- diamond cubic Si [Fd-3m, No. 227], Ru interstitial (Ru$_{i}$), charge +1, spin 1/2, about D2d symmetry, nucleus: Si with 4 Si at 2.36 Å, 6.11 Å from the atom with the most spin, mean of 8 alike: HSE06 integrated spin magnetization in the atom's Voronoi volume 0.004 electrons, p contribution to the site's PAW-sphere spin magnetisation 0.002 electrons